Computed values

Ca5V3O13 [P63/m] | r2SCAN meta-GGA | hole mass (in the ab plane): 12 m_e | hole mass (along c): 7.8 m_e
orthorhombic AuSH [Aem2, no. 39] | r2SCAN+rVV10 | hole mass (along c): 0.19 m_e | hole mass (along b): 0.46 m_e | hole mass (along a): 1.6 m_e
rhombohedral Sr4ZnRe2O12 [R-3m, no. 166] | r2SCAN meta-GGA | hole mass (in the ab plane): 2.4 m_e | hole mass (along c): 4.9 m_e
monoclinic Tl3BiSb2Te6 [C2/m, no. 12] | r2SCAN+rVV10 | hole mass (at 4° from the normal to the ab plane): 0.19 m_e | hole mass (across that direction): 0.11 m_e
zabuyelite (Li2CO3) [C2/c] | r2SCAN meta-GGA | hole mass (at 11° from the normal to the bc plane): 2.9 m_e | hole mass (along b): 19 m_e | hole mass (at 11° from c): 41 m_e
BaLaInS4 [P21/m] | r2SCAN+rVV10 | hole mass (along b): 0.30 m_e | hole mass (at 8° from a): 3.9 m_e | hole mass (at 8° from the normal to the ab plane): 4.9 m_e
rhombohedral RbLuPo2 [R-3m, no. 166] | r2SCAN+rVV10 | hole mass (in the ab plane): 0.31 m_e | hole mass (along c): 2.2 m_e
HgC4N3H5Cl2 [P21/m] | r2SCAN+rVV10 | hole mass (along b): 0.79 m_e | hole mass (at 21° from [101]): 3.5 m_e | hole mass (at 13° from [10−1]): 6.3 m_e
Ag4AlF7 [C2/m] | r2SCAN meta-GGA | hole mass (along b): 1.7 m_e
NaUBrCl4 [C2/m] | r2SCAN+U | hole mass (at 2° from [101]): 8.2 m_e
BiRuO4 [Pc] | r2SCAN meta-GGA | hole mass (at 4° from [101]): 0.59 m_e | hole mass (along b): 2.5 m_e | hole mass (at 2° from [10−1]): 3.3 m_e
rhombohedral Li4Tb3TmSe8 [R-3m, no. 166] | r2SCAN meta-GGA | hole mass (in the ab plane): 1.9 m_e | hole mass (along c): 0.35 m_e
orthorhombic CaLuCuSe2S [Cmcm, no. 63] | r2SCAN meta-GGA | hole mass (along a): 0.73 m_e | hole mass (along c): 1.0 m_e | hole mass (along b): 1.3 m_e
tetragonal ThMnPN [P4/nmm, no. 129] | r2SCAN meta-GGA | hole mass (in the ab plane): 0.99 m_e | hole mass (along c): 2.6 m_e
orthorhombic AgPtScO4 [Imma, no. 74] | r2SCAN meta-GGA | hole mass (along a): 1.2 m_e | hole mass (along c): 2.1 m_e | hole mass (along b): 7.0 m_e
monoclinic Li3Hg2SbO6 [C2/m, no. 12] | r2SCAN meta-GGA | hole mass (along b): 0.99 m_e | hole mass (at 20° from a): 1.4 m_e | hole mass (at 20° from the normal to the ab plane): 2.9 m_e